Computed values

Formula  Symmetry  Case  Functional  Average nearest-neighbor distance [angstrom]  Mean bond length between the Hf site and its 7 nearest neighbours [angstrom]
monoclinic Hf₂V₂Si₃Ge  Pm, monoclinic  constrained to the Ti₂V₂Si₃Ge lattice  r2SCAN  2.439  2.628